Calculated properties

ordered WSe1.75S0.25 [Cm]
functional: GFN1-xTB (tight binding)
calculated band gap E_g: 1.57 eV

ordered Sc0.5In0.5N [P4/mmm], +0.5% uniaxial strain along [110]
functional: DFT-PBEsol
calculated band gap E_g: 0.55 eV